Simulation summary

compound  symmetry  case  method  remark  ¹³⁹La Fermi contact hyperfine coupling [MHz]  lanthanum-139 axial hyperfine parameter b (with A∥ = a + 2b) [MHz]
hexagonal La2O3  P-3m1  chromium dopant on a lanthanum site, charge -2, spin 5/2, about C1 symmetry, nucleus: La with 7 O at 2.39 to 2.76 Å, 5.4 Å from the atom with the most spin  DFT-HSE06  hardly checked against measurements for such a metal; this charge is never the stable one; the ground state is unsure; the isotropic part lacks core polarization  2.44  0.26